Compound	Space group	Case	Method	Result
Ga₂Mg(0001) slab	P6₃/mmc	thickness t = 3.4 Å	optB88-vdW	work function 4.07 eV
C₄Cu₄LuY₃	I-42m	-	DFT-HSE06	energy of mixing from YCuC and LuCuC in the P42/mmc structure 0.620 meV/atom
MgPb₃S₃Se(010) slab	Cm	thickness t = 8.2 Å	r2SCAN+rVV10	surface energy 0.48 J/m²
Al₂Ni₅Zn	Cmmm	neutral point defect V_Zn, 32-site supercell	DFT-HSE06	density of states within about 0.4 eV of the Fermi level 0.306 states/eV per atom